First-principles data

When the etch step (*NH)3SiF + H2O(g) → (*NH)2SiF(OH) + *NH2 (H2O breaking the Si-N back bond; NH in place of three of the site's O neighbours) on α-cristobalite SiO2(101) with 4.9 single silanols per nm² (1.63 nm² cell) is calculated with transition-state theory on rev-vdW-DF2//r2SCAN+rVV10 (remark: r2SCAN+rVV10 missed its lab check on barriers), the log10 of the rate per empty site in s⁻¹ for gas-phase reactant at 1 Torr crossing the barrier at 25 °C is -11.2, the log10 of the rate per empty site in s⁻¹ for gas-phase reactant at 1 Torr crossing the barrier at 250 °C is -5.7, the log10 of the rate per empty site in s⁻¹ for gas-phase reactant at 1 Torr crossing the barrier at 600 °C is -2.7, the log10 of the rate constant (s⁻¹) from the adsorbed state at 25 °C is -10.7, the log10 of the rate constant (s⁻¹) from the adsorbed state at 250 °C is -1.0 and the log10 of the rate constant (s⁻¹) from the adsorbed state at 600 °C is 4.2.